First-principles data

crystal  system  functional  remark  ¹⁷O quadrupole coupling constant (C_Q) [MHz]  η (EFG)
non-crystalline InGaZnO4  O atom (bonded to 2 In, 1 Ga and 1 Zn; 3.39 Å from the defect) at interstitial H (charge -1; as a hydroxyl; nearest metals Zn at 2.5 Å, Ga at 2.6 Å, Ga at 2.6 Å, Zn at 2.7 Å and In at 3.0 Å)  r2SCAN meta-GGA  such values missed their lab check; a learned potential made the glass; it may ionize in a larger cell; metals trap two of the electrons, and in HSE06 such forms are almost never as stable as charge +1; includes a lasting rearrangement of the glass; the sign means little, as η is near 1  -3.25  1